First-principles data

Within optB88-vdW//rev-vdW-DF2, SiCl(CH3)2 on Ru(0001) (remark: the same calculation in rev-vdW-DF2 missed its lab check) is found to have a formation energy (against CH4(g), SiH4(g), HCl(g) and H2(g)) of -2.11 eV.